DFT results

tetragonal AgTlTe2 (space group P4/nmm) by r²SCAN+rVV10 => magnetization M 0.00 Bohr magnetons per atom
rhombohedral Zn5Li13Si2 (space group R3m) by DFT (PBE) => magnetization M 0.00 Bohr magnetons per atom